First-principles data

RPA@r2SCAN predicts that NaLiO2 (P-6m2) has a formation energy of -1.3 eV/atom.
GGA-PBEsol gives Sn2O3 (R-3) a formation energy of -1.5 eV/atom.
vdW-DF2 predicts that YPtAs (P-6m2) has a formation energy of -1.1 eV/atom.
LDA gives AuInSn2 (P4mm) (remark: doubtful: it includes the strain energy of another functional's geometry) a formation energy of 0.0 eV/atom.
MACE-MPA-0 (machine-learned potential) gives MnFePtGa (F-43m) a formation energy of -0.3 eV/atom.
HSE gives ZnSnCl6 (R-3) a formation energy of -1.0 eV/atom.
PET-OMAD-S (machine-learned potential) gives Li2ZnCdIn2Se6 (P1) a formation energy of -0.8 eV/atom.
RPA@r2SCAN gives CdPbS2 (P4/mmm) a formation energy of -0.6 eV/atom.